Simulation summary

Compound  Case  Method  Remark  Result
Si$_3$N$_4$ (amorphous, surface F: 4.3 nm⁻², surface NH: 4.3 nm⁻²)  etch step (*N)2SiF2 + CH3F(g) → (*N)SiF3 + *N(CH3) (CH3F breaking the Si-N back bond; once the site has reacted with 1 HF), at the Si atom initially bonded to two F (1.58, 1.58 Å) and two N (1.72, 1.74 Å), 1.72 Å bond cleaved, 1.16 nm² surface cell  r²SCAN+rVV10  not checked against measurements; one patch of a glass that a learned potential made; one site of one small amorphous model; the surface is metastable, as it has a lower form  adsorption energy E$_{ads}$ before reaction (negative = exothermic) -0.39 eV; reaction energy E$_{rxn}$ of product formation at the best site located, referenced to infinitely separated reactants -1.33 eV
clean GaN(11-20)  reaction N2H4(g) → N2H3* + H* (dissociative adsorption; N2H3 goes to the Ga atom and H to the N atom) at two bonded surface atoms (bare Ga and bare N), 1.14 nm² cell  RPBE//r²SCAN+rVV10  not checked against measurements  adsorption energy E$_{ads}$ of the reactant (negative = exothermic) -1.08 eV; reaction energy ΔE$_r$ with respect to the isolated reactants -1.07 eV
biaxially strained Cl-covered Si(001)-(2×1), ε = −3.0%  reaction SiH4(g) + Cl* → H* + SiH3Cl(g) (exchange with a surface group; the two bonds swap partners) at a surface Si atom, 2.22 nm² slab cell  ωB97M-V//r²SCAN+rVV10  not checked against measurements  E$_{ads}$ before reaction (negative = bound) -0.13 eV; ΔE$_{rxn}$ from the separated reactants to the separated products -0.05 eV; reaction energy ΔE, separated reactants → adsorbed products (before desorption) 0.13 eV
otherwise H-terminated 4H-SiC(0001) with bilayer steps  reaction C2H4(g) → C2H4* (addition to dangling bonds; one C atom bonds to each site) at an atom of a step's edge and a top atom bonded to it (bare C and bare Si), 2.62 nm² slab cell  ωB97M-V//r²SCAN+rVV10  not checked against measurements  E$_{ads}$ before reaction (negative = bound) -0.70 eV; energy of reaction, from isolated reactants to product -2.62 eV
hydroxylated m-HfO$_2$(001), OH_br density = 7.6 nm⁻² (br = bridging)  reaction O-Hf(C5H5)(NMe2)2* + H2O → O-Hf(C5H5)(NMe2)(OH)* + HNMe2 (co-reactant's ligand exchange; following O-H* + HfCp(NMe2)3 → O-Hf(C5H5)(NMe2)2* + HNMe2; the grafted Hf is bonded to two O and one OH of the surface), 1.06 nm² slab cell  RPBE//r²SCAN+rVV10  not checked against measurements  E$_{ads}$ before reaction (negative = bound) -0.20 eV; ΔE$_{rxn}$ from the separated reactants to the separated products -1.44 eV; E$_{rxn}$ at the most stable site found (separated products vs. separated reactants) -2.05 eV; reaction energy ΔE, separated reactants → adsorbed products (before desorption) -0.57 eV; ΔE$_{des}$ of the gaseous product -0.87 eV
α-cristobalite SiO2(101) with 4.9 single silanols per nm²  reaction Hf-O-H* + Sn(NMe2)4 → Hf-O-Sn(NMe2)3* + HNMe2 (next cycle's ligand exchange; following O-H* + HfCl4 → O-HfCl3* + HCl and then O-HfCl3* + H2O → O-HfCl2(OH)* + HCl and then O-HfCl2(OH)* + H2O → O-HfCl(OH)2* + HCl and then O-HfCl(OH)2* + H2O → O-Hf(OH)3* + HCl; the grafted Hf is bonded to one O and one OH of the surface), 1.63 nm² cell  HSE06-D3(BJ)//r²SCAN+rVV10  not checked against measurements  E$_{ads}$ before reaction (negative = bound) -1.49 eV; ΔE$_{rxn}$ from the separated reactants to the separated products -1.02 eV; E$_{rxn}$ at the most stable site found (separated products vs. separated reactants) -1.38 eV; reaction energy ΔE, separated reactants → adsorbed products (before desorption) -2.16 eV; ΔE$_{des}$ of the gaseous product 1.14 eV
fluorinated ($\bar{1}$11)-oriented slab of monoclinic ZrO$_2$ with 18.0 × 10¹⁴ fluorine atoms per cm²  ligand transfer F* + Sn(acac)2 → acac* + SnF(acac), which hands acac to a top Zr atom (originally bonded to 5 F and 3 O), lateral cell area of 1.33 nm²  RPBE//r²SCAN+rVV10  not checked against measurements; the starting site has a lower form; the surface is metastable, as it has a lower form  E$_{ads}$ before reaction (negative = bound) 0.79 eV; ΔE$_{rxn}$ (separated reactants → separated products) 0.20 eV; reaction energy before product desorption, relative to the separated reactants -0.80 eV; energy change on desorption of the gaseous product 1.00 eV
H-terminated Ge(001)-(2×1) except at the reaction site  reaction AsH2C(CH3)3(g) → AsHC(CH3)3* + H* (dissociative adsorption) at the two atoms of one dimer (bare Ge and bare Ge), 2.56 nm² slab cell  HSE06-D3(BJ)//r²SCAN+rVV10 with a ωB97M-V cluster correction  not checked against measurements  E$_{ads}$ before reaction (negative = bound) -1.29 eV; energy of reaction, from isolated reactants to product -2.20 eV
Si0.5Ge0.5(100), with OH on each dimer's Si and H on its Ge, on alternate sides of the row  etch step (*Ge)(*GeH)(*Si)Si(OH) + HCl(g) → (*Ge)(*GeH)(*Si)SiCl + H2O(g) (HCl replacing OH), at the Si that starts bonded to O at 1.66, Si at 2.36, Ge at 2.40 and Ge at 2.47 Å, whose 1.66 Å bond breaks, 1.22 nm² cell  HSE06-D3(BJ)//r²SCAN+rVV10 with a CCSD(T) cluster correction  not checked against measurements; one random arrangement of the alloy  adsorption energy E$_{ads}$ before reaction (negative = exothermic) -0.41 eV; ΔE (separated reactants → separated products) -0.23 eV; energy of the adsorbed products relative to the separated reactants -0.60 eV; E$_{des}$ of the gaseous product 0.37 eV
amorphous InGaZnO$_4$ with an areal OH density of 6.9 groups/nm²  reaction O-Si(OEt)3* + H2O → O-Si(OH)(OEt)2* + EtOH (co-reactant's ligand exchange; following O-H* + Si(OEt)4 → O-Si(OEt)3* + EtOH; the grafted Si is bonded to one O of the surface), 1.16 nm² slab cell  rev-vdW-DF2//r²SCAN+rVV10  not checked against measurements; one patch of a glass that a learned potential made  E$_{ads}$ before reaction (negative = bound) -0.83 eV; ΔE$_{rxn}$ from the separated reactants to the separated products 0.19 eV; E$_{rxn}$ at the most stable site found (separated products vs. separated reactants) 0.00 eV; reaction energy ΔE, separated reactants → adsorbed products (before desorption) -0.50 eV; ΔE$_{des}$ of the gaseous product 0.70 eV
clean Si(001)-2×1, with one Ga atom just under the site  reaction SiH2Cl2(g) → SiHCl2* + H* (dissociative adsorption) at the two atoms of one dimer (bare Si and bare Si), 2.36 nm² cell  RPBE//r²SCAN+rVV10  not checked against measurements  E$_{ads}$ before reaction (negative = bound) 0.19 eV; energy of reaction, from isolated reactants to product -1.57 eV
clean InP(001)-2×4 with mixed dimers  reaction Si2H6(g) → SiH3* + SiH3* (dissociative adsorption; SiH3 goes to the P atom and SiH3 to the In atom) at the two atoms of one dimer (bare In and bare P), 2.77 nm² cell  RPBE//r²SCAN+rVV10  not checked against measurements  E$_{ads}$ before reaction (negative = bound) 0.15 eV; energy of reaction, from isolated reactants to product 0.48 eV